Simulation summary

crystal & space group & system & method & remark & result \\
\hline
monoclinic zirconium dioxide & P2$_1$/c, no. 14 & Tc dopant on a Zr site (Tc$_\text{Zr}$), charge +1, spin 1, about C1 symmetry, nucleus: O with 1 Tc at 2.13 Å, 3 Zr at 2.20 to 2.31 Å and 1 O at 2.42 Å, 2.13 Å from the atom with the most spin & r2SCAN on HSE06 geometries & in a test radical the isotropic part was over 25% off the all-electron value & isotropic ¹⁷O hyperfine constant A$_{iso}$ 0.17 MHz; axial component of the ¹⁷O hyperfine tensor, (A∥ − A$_{iso}$)/2 3.05 MHz \\
alpha-aluminum oxide & R$\bar{3}$c, no. 167 & C–C defect pair (C$_\text{O}$–C$_\text{O}$), charge -1, spin 1/2, about C1 symmetry, nucleus: O with 4 Al at 1.87 to 1.93 Å, 2.81 Å from the atom with the most spin & DD-PBE0 on HSE06 geometries & - & isotropic ¹⁷O hyperfine constant A$_{iso}$ -11.4 MHz; axial component of the ¹⁷O hyperfine tensor, (A∥ − A$_{iso}$)/2 -2.51 MHz; quadrupolar coupling constant χ of oxygen-17 2.22 MHz; Voronoi atomic spin population ρ 0.016 electrons \\
m-hafnia & - & Lu–Lu defect pair (Lu$_\text{Hf}$–Lu$_\text{Hf}$), charge -1, spin 1/2, about C1 symmetry, nucleus: O with 2 Hf at 2.00 to 2.12 Å and 1 Lu at 2.15 Å, 2.85 Å from the atom with the most spin & HSE & this charge is never the stable one & isotropic ¹⁷O hyperfine constant A$_{iso}$ -8.07 MHz; axial component of the ¹⁷O hyperfine tensor, (A∥ − A$_{iso}$)/2 -6.24 MHz; quadrupolar coupling constant χ of oxygen-17 -1.15 MHz; EFG asymmetry parameter η 0.44; Voronoi atomic spin population ρ 0.034 electrons; spin-up minus spin-down s occupation in the atom's PAW sphere 0.001 electrons \\